HSE06+SOC gives holes in clinoenstatite (MgSiO3) in P21/c (remark: The holes are so heavy that they may hop rather than move in bands, which the calculation assumes) a Seebeck coefficient (1e+18 cm⁻³ doping, 600 K) of 771 μV K⁻¹, a Seebeck coefficient (1e+19 cm⁻³ doping, 600 K) of 573 μV K⁻¹, a Seebeck coefficient (1e+20 cm⁻³ doping, 600 K) of 375 μV K⁻¹ and a Seebeck coefficient (1e+21 cm⁻³ doping, 600 K) of 180 μV K⁻¹.
HSE06+SOC gives n-type carriers in Ba2 C6 Ca1 N6 O6 in R3̄ a Seebeck coefficient (1e+18 cm⁻³ doping, 600 K) of -796 μV K⁻¹, a Seebeck coefficient (1e+19 cm⁻³ doping, 600 K) of -597 μV K⁻¹, a Seebeck coefficient (1e+20 cm⁻³ doping, 600 K) of -399 μV K⁻¹ and a Seebeck coefficient (1e+21 cm⁻³ doping, 600 K) of -202 μV K⁻¹.
HSE06+SOC gives n-type carriers in Cd1 Cu2 Se3 Si1 Te1 in Cm a Seebeck coefficient (1e+18 cm⁻³ doping, 600 K) of -340 μV K⁻¹, a Seebeck coefficient (1e+19 cm⁻³ doping, 600 K) of -164 μV K⁻¹ and a Seebeck coefficient (1e+20 cm⁻³ doping, 600 K) of -80 μV K⁻¹.
HSE06+SOC predicts that n-type carriers in C₆H₈AgIN₂ in P1̄ has a Seebeck coefficient (1e+18 cm⁻³ doping, 600 K) of -677 μV K⁻¹, a Seebeck coefficient (1e+19 cm⁻³ doping, 600 K) of -478 μV K⁻¹, a Seebeck coefficient (1e+20 cm⁻³ doping, 600 K) of -281 μV K⁻¹ and a Seebeck coefficient (1e+21 cm⁻³ doping, 600 K) of -94 μV K⁻¹.